Computed values

Sc2Pd4ZnIn (No. 166), substitutional Ta on the Sc site (Ta_Sc), sublattice concentration 1/8 by HSE12s → density of states within about 0.4 eV of the Fermi level 0.429 states/eV per atom
Mo7Ag (No. 123), neutral missing Mo atom (v_Mo) (site 3 of 3), simulation box of 32 atoms by HSE06 → density of states within about 0.4 eV of the Fermi level 0.659 states/eV per atom
Mg5Pt6In (No. 71) by r²SCAN → density of states within about 0.4 eV of the Fermi level 0.212 states/eV per atom
Mg2Co3Ga (R-3m), neutral Mg-on-Ga antisite, 24-atom cell by PBEsol → density of states within about 0.4 eV of the Fermi level 0.868 states/eV per atom, spin polarisation near the Fermi level -54.17 %, net spin moment of the cell 14.16 μB, largest spin moment on one atom 1.284 μB